DFT results

1. fourth transition state in the aqueous oxidation of the Al-As bond of AlCl2(H2O)-AsH2 (a cluster model of AlAs) by H2O2, 3 further explicit waters, etchant at 1 mol/L, multistep oxidation; at this point: As-O forms, Al-As breaks and O-O breaks: B3LYP-D4/C-PCM Al–As distance to the leaving group 2.981 Å, absolute value of the imaginary frequency 524 cm-1